Computed values

With transition-state theory on r2SCAN+rVV10 (no better than guessing on published processes), we obtain for the initial uptake of bis(2,4-dimethylpentadienyl)ruthenium after the inhibitor acetylacetone (enol) (100 Pa; a layer with a one-molecule gap in each cell wherever it stays) on bare Ru(0001) vs. methylated amorphous SiO₂ standing in for SiOCH, σ(Si-CH₃) = 2.8 nm⁻², σ(OH) = 1.4 nm⁻² (precursor pressure of 10 Pa) (remark: this method missed its lab check on sticking probabilities; first steps on ideal surfaces, not a film's selectivity; one patch of a glass that a learned potential made; the slab may have a lower form; this approach missed its lab check on selectivity; uptake on Ru(0001) may be too high; uptake on SiOCH may be too low) a log10 uptake rate on Ru(0001) minus log10 uptake rate on SiOCH at 150 °C of 10.4, a log10 uptake rate on Ru(0001) minus log10 uptake rate on SiOCH at 250 °C of 8.1 and a log10 uptake rate on Ru(0001) minus log10 uptake rate on SiOCH at 350 °C of 6.5.